Calculated properties

Task: estimate the r2SCAN+rVV10 result for K4Br2ClF [Imma].
Answer: per-atom electron population of the occupied F(2p) states 5.8 and occupied F 2p band center relative to the valence band maximum -1.67 eV

Task: estimate the DFT (r2SCAN) result for HfHg3Se2F6 [P-3m1].
Answer: mean atomic volume 19.3 A^3/atom

Q: What does r2SCAN+rVV10 give for NH4CaBr3 [P2_1]?
A: The me* at 8° from a is 0.34 m0, the effective mass of electrons along the crystallographic b axis is 0.43 m0 and the electron effective mass me* at 8° from the (001) normal is 0.44 m0.

Q: What does DFT (r2SCAN) give for Ta2HfGaN2 [P6_3/mmc]?
A: The average net Bader charge per Ga atom is -0.59 e, the average net Bader charge per Hf atom is 2.07 e, the average net Bader charge per Ta atom is 1.17 e and the average net Bader charge per N atom is -1.91 e.

Task: estimate the DFT (r2SCAN) result for TiCoPdZn [P4mm].
Answer: minimum Ti–Co interatomic distance 2.54 Å, minimum Co–Zn interatomic distance 2.57 Å and minimum Pd–Zn interatomic distance 2.65 Å

Task: estimate the r2SCAN+rVV10 result for C6H5IO [P2_1/c].
Answer: average net Bader charge per C atom -0.08 e, average net Bader charge per H atom 0.07 e, average net Bader charge per O atom -1.10 e and average net Bader charge per I atom 1.20 e

Task: estimate the DFT (r2SCAN) result for SnNi2Ca2 [Immm].
Answer: mean Bader atomic volume of calcium 14.4 Å3, mean Bader atomic volume of nickel 21.6 Å3 and mean Bader atomic volume of tin 31.2 Å3

Task: estimate the DFT (r2SCAN) result for AuPtLaSr [Amm2].
Answer: per-atom electron population of the occupied Au(5d) states 9.7 and gold 5d band centre (filled states only, Fermi level at zero) -4.98 eV

Task: estimate the r2SCAN+rVV10 shifted to the HSE06 gap result for K2Ca2SbP [P4mm].
Answer: refractive index for 589 nm light polarised normal to the c axis 2.78 and RI at 589 nm (along c) 2.80

Q: What does DFT (r2SCAN) give for Au2KRbF8 [I-4]?
A: The mean atomic volume is 16.7 A^3/atom.

Q: What does r2SCAN+rVV10 shifted to the HSE06 gap give for C17H17N3O [P21]?
A: The refractive index (589 nm, 41° from c) is 1.73, the n (E ∥ b, λ = 589 nm) is 1.75 and the real part of the refractive index at 589 nm with the electric field 34° off the a axis is 2.00.

Q: What does DFT (r2SCAN) give for SrMgOsO6 [P312]?
A: The me* in the ab plane is 1.3 m0 and the me*[001] is 1.1 m0.